DFT results

With HSE06+D3(BJ), we obtain for Hf₂VS₂Se₄ [Cm] (+1% (001) biaxial strain) a largest spin moment on one atom of 1.243 μB.
With r2SCAN+D3(BJ), we obtain for C₁₂H₁₂Br₂Cl₂CuN₂ [P1̄] a largest spin moment on one atom of 0.544 μB.
Calculations on RaMoF6 [R-3m] (+2% biaxial strain in the (11-20) plane) with PBEsol yield a largest spin moment on one atom of 1.674 μB, an energy relative to the unstrained cell of 1.856 meV/atom and a mean in-plane stress, positive in tension of 1.117 GPa.
With WC, we obtain for K₂MnGeF₆ [R3̄] (+2% (0001) biaxial strain) a largest spin moment on one atom of 4.568 μB.
With PBE0, we obtain for CuSiO₃ [Pmma] (remark: not the ground state) a largest spin moment on one atom of 0.754 μB.
With HSE06, we obtain for NiAlCl₆ [C2/m] a largest spin moment on one atom of 0.962 μB.
With PBE+U, we obtain for K2V6O13 [C2/m] a largest spin moment on one atom of 1.220 μB.
Calculations on ordered Hf₀.₈Zr₀.₂Co [P4/mmm] with PBEsol yield a largest spin moment on one atom of 0.742 μB.